Simulation summary

| compound | space group | theory | polycrystalline P-wave velocity [km/s] | transverse elastic wave velocity in the polycrystal [km/s] | Debye temperature from elastic constants [K] |
|---|---|---|---|---|---|
| SrAu₅ | F4̄3m | PET-MAD-S 1.6 (machine-learned potential) | 3.046 | 1.309 | 160.5 |
| BaCaAgBi | F4̄3m | MACE-MPA-0 (machine-learned potential) | 2.469 | 1.253 | 129.5 |
| Lu₄HfZrN₆ | C2/m | PBEsol | 6.132 | 3.789 | 537.3 |
| ZrTiNi₄Si₄ | Cmmm | HSE06 | 6.846 | 3.583 | 506.0 |